DFT results

Calculations on Sb_Ge in delta-germanium(IV) sulfide (defect formation energy minimized over growth conditions) with r2SCAN+rVV10 with HSE06 band edges yield a formation energy with Fermi level in mid gap of 1.41 eV. With r2SCAN+rVV10 with HSE06 band edges, we obtain for V_Hf in hafnium disulphide (HfS₂) (R3̄m, #166) (defect formation energy minimized over growth conditions) a formation energy with Fermi level in mid gap of 3.27 eV. Calculations on Y on Al's site next to a vacancy of O in alpha-Al2O3 (R-3c) with PBE0 yield a transition level above valence band (+2/+1) of 3.73 eV, a transition level above valence band (+1/0) of 4.68 eV, a transition level above valence band (0/-1) of 7.31 eV and a transition level above valence band (-1/-2) of 8.23 eV. With r2SCAN, we obtain for the (Ba_Hf + Fᵢ) complex in monoclinic hafnium dioxide (remark: Ba_Hf–F_i can rearrange into a lower defect) a transition level above valence band (0/-1) of 0.35 eV and a transition level above valence band (-1/-3) of 1.40 eV. Calculations on the TiTaO₄(100) surface (I4₁md, #109) (terminated by O over TiTaO₂) with r2SCAN+U yield a surface energy of 1.0 J/m2. Calculations on Fe on Zr's site in Sr2ZrO4 (Pbam) with HSE06 (remark: further charges may be stable) yield a transition level above valence band (+1/0) of 0.50 eV, a transition level below conduction band (+1/0) of 4.61 eV, a transition level above valence band (0/-1) of 1.42 eV, a transition level below conduction band (0/-1) of 3.69 eV, a transition level above valence band (-1/-2) of 3.27 eV and a transition level below conduction band (-1/-2) of 1.84 eV. Calculations on the Ta₂W(110) surface (I4/mmm, #139) (terminated by Ta₂W over Ta₂W) with r2SCAN yield a work function of 4.8 eV. With HSE06, we obtain for Hᵢ in tetragonal copper cadmium germanium selenide a transition level above valence band (+1/0) of 0.85 eV and a transition level below conduction band (+1/0) of 0.00 eV. With DD-RSH-CAM, we obtain for Br_N in β-trisilicon tetranitride (P6₃/m, #176) (crystallographic site 2c: x/a = 1/3, y/b = 2/3, z/c = 0.25) (remark: further charges may be stable) an emission width at 300 K (electron capture at charge +2) of 0.89 eV. With HSE06, we obtain for the (Ti_Hf + Y_Hf) complex in hafnium zirconate (HfZrO₄) (Pc, #7) (modeled as an ordered alloy) (remark: the host may rearrange around Ti_Hf–Y_Hf(+1); the host may rearrange around Ti_Hf(+2); the host may rearrange around Y_Hf(+1)) a binding energy (positive if they attract) (Fermi level at the host's own trapped hole's level) of 0.12 eV. With r2SCAN, we obtain for the Gd₅Y₃O₁₂(111) surface (I2₁2₁2₁, #24) (terminated by 3 O over 3 O and 3 O, from the bulk band edges) an ionization energy of 5.9 eV. With r2SCAN, we obtain for a self-trapped hole in Pb3ZrTi2O9 (Cm) (remark: no self-trapped carrier was found) a trapping energy of 0.00 eV. With r2SCAN with HSE06 band edges, we obtain for Ge on Ga's site in Ga2GeSe (I-42d) (in the growth that favours it most) a formation energy with Fermi level at valence band top (charge +1) of 0.31 eV, a formation energy with Fermi level at valence band top (charge 0) of 1.45 eV and a formation energy with Fermi level at valence band top (charge -1) of 2.70 eV. With r2SCAN with HSE06 band edges, we obtain for V_Ba in Ba₃In₂O₆ (I4/mmm, #139) (4e (0, 0, 0.18)) (remark: further charges may be stable) a zero phonon line (electron capture at charge -1) of 1.49 eV, a relaxation energy (electron capture at charge -1) of 0.78 eV, a mean phonon energy (electron capture at charge -1) of 41 meV, a lower bound on the Huang Rhys factor (electron capture at charge -1) of 19.1, a classical barrier to nonradiative capture (electron capture at charge -1) of 0.16 eV and an emission peak if radiative (electron capture at charge -1) of 0.71 eV. With HSE06, we obtain for the (F_N + Sc_Ga) complex in gallium(III) nitride (GaN) a binding energy (positive if they attract) (Fermi level at the valence band's top) of 0.32 eV, a binding energy (positive if they attract) (Fermi level at mid-gap) of 0.32 eV, a binding energy (positive if they attract) (Fermi level at the conduction band's bottom) of 0.53 eV and a binding energy (positive if they attract) (between neutral defects) of 0.53 eV. With r2SCAN+rVV10, we obtain for Ba2MgPd2 (R-3m) a calculated layer band gap of 0.00 eV.